Calculated properties

PET-OMat-S (machine-learned potential) predicts that the point defect Te_Sb (site 2 of 2) in Ga2Al2As3Sb [Cm, no. 8] (1 in every 6 substituted) has a substitutional energy of -0.16 eV.
PET-OMat-S (machine-learned potential) gives Mn substituting for Sc (site 2 of 3) in Sc3InN4 [Pmmn] (1 in 12) a substitutional energy of 4.00 eV.
rev-vdW-DF2 gives the point defect B_C in La2Ru2CGe2 [C2/m, no. 12] (1 in every 4 substituted) (remark: doubtful: it includes the strain energy of another functional's geometry) a substitutional energy of -0.20 eV.
r2SCAN+rVV10 predicts that the point defect Re_Pt in platinum telluride (PtTe) [R-3m, no. 166] (1 in every 14 substituted) has a substitutional energy of 2.31 eV.
DFT (r2SCAN) gives Sb substituting for S in MgZn3S4 [I-42m] (1 in 16) (remark: doubtful) a substitutional energy of 3.54 eV.
PET-OMat-S (machine-learned potential) gives the point defect Gd_Mo in A15 trimolybdenum silicide [Pm-3n, no. 223] (1 in every 24 substituted) a substitutional energy of 2.50 eV.
hybrid DFT (HSE06) gives the point defect Pd_Hg in α-mercury sulfide (1 in every 12 substituted) (remark: doubtful: it includes the strain energy of another functional's geometry) a substitutional energy of 0.74 eV.
PET-OMat-S (machine-learned potential) gives the point defect Zn_Pd (site 1 of 4) in Ca2Pd9Bi intermetallic [P4/mmm, no. 123] (1 in every 18 substituted) a substitutional energy of -0.06 eV.